Q: What does HSE06 give for the (110) surface of orthorhombic AlMgLa3SrO8 [Amm2, #38] (top layer AlMgLa3SrO8, then AlMgLa3SrO8, from the bulk band edges)?
A: The electron affinity χ is 0.90 eV.

Task: estimate the r2SCAN result for the (110) surface of orthorhombic Mg3Rb4H10 [Cmce, #64] (top layer Rb, then MgH2, from the bulk band edges).
Answer: electron affinity χ 0.61 eV

Task: estimate the r2SCAN+U result for the (11-1) surface of monoclinic CoMgP4O12 [C2/c, #15] (top layer O, then Mg, O, PO2, O, O, P2O (out of P2O2) and O, from the bulk band edges).
Answer: electron affinity χ 4.20 eV

Q: What does r2SCAN give for the (012) surface of orthorhombic Au2BaP4 [Fddd, #70] (top layer Au, then P, from the bulk band edges)?
A: The electron affinity χ is 3.96 eV.